r2SCAN meta-GGA predicts that SrAg$_{2}$InS$_{4}$ [I$\bar{4}$2m, #121] has an elastic shear modulus of 21.7 GPa, a modulus of elasticity of 57.5 GPa, a Poisson's coefficient ν of 0.33, a crystallographic density D$_{x}$ of 4.93 g cm⁻³, a bulk modulus B of 51.6 GPa and an elastic anisotropy (universal index) of 0.78. r2SCAN meta-GGA predicts that La2CdIn5 [I4/mmm] has a C$_{abs}$/V of a small sphere in water (400–700 nm) of 20 μm²/μm³ and a C$_{abs}$/V of a small sphere in water (700–1350 nm) of 2.8 μm²/μm³. r2SCAN meta-GGA predicts that Ag$_{5}$Zn$_{2}$Ga$_{4}$ [C2/m, #12] has a mean Bader atomic volume of silver of 18.5 Å3, a mean Bader atomic volume of zinc of 14.1 Å3 and a mean Bader atomic volume of gallium of 16.1 Å3. r2SCAN+rVV10 predicts that AmSe2Br2 [C2/m] has an Am-projected spin moment magnitude from a calculation with spin-orbit coupling of 5.97 μB and a net spin moment with SOC of 5.95 μB per formula unit.